Simulation summary

| Crystal | Space group | Functional | Magnetization M [μB per atom] |
|---|---|---|---|
| tetragonal Mn<sub>2</sub>Mg<sub>3</sub>O<sub>5</sub> | No. 139 | r²SCAN+U | 0.00 |
| Th2FeRuC2H2 | Pmmm | r2SCAN | 0.00 |